{"compound": "uncovered monoclinic HfO2(-111)", "system": "reaction Hf(NMe2)4 → Hf(NMe2)3* + NMe2* (dissociative adsorption), 1.31 nm² cell", "method": "r2SCAN+rVV10", "remark": "other bonds change too; the saddle covers only a later part of the step", "TS distance between the Hf and O atoms that become bonded [Å]": 2.10, "TS distance between the N and Hf atoms that become bonded [Å]": 2.33, "d(Hf–N) at the TS (bond cleaved) [Å]": 2.78, "lower bound on the imaginary vibrational wavenumber of the transition state [1/cm]": 45}
{"compound": "Ru(0001) (clean surface)", "system": "reaction Hf(OiPr)4 → Hf(OiPr)3* + OiPr* (Hf(OiPr)4 = tetraisopropoxohafnium), 1.57 nm² cell", "method": "r2SCAN+rVV10", "remark": "the saddle may be that of another motion", "dTS(Hf–O) of the bond cleaved in the reaction [Å]": 3.51, "lower bound on the magnitude of the imaginary vibrational frequency at the transition state [1/cm]": 96}